Computed values

Calculations on B trapped at a vacancy of Al in PtAl2 (space group Fm-3m) with PBEsol on rescaled r2SCAN geometries (remark: not checked against measurements; the lowest interstitial has a host atom off its site, which may take a high barrier to reach; in the undisturbed crystal it would dissolve less, bind to vacancies much more strongly and perhaps move faster) yield a log10 of the vacancy-to-host-atom ratio at which half of the boron is trapped at 100 °C of -14.0, a log10 of the vacancy-to-host-atom ratio at which half of the boron is trapped at 400 °C of -8.0 and a log10 of the vacancy-to-host-atom ratio at which half of the boron is trapped at 800 °C of -5.1.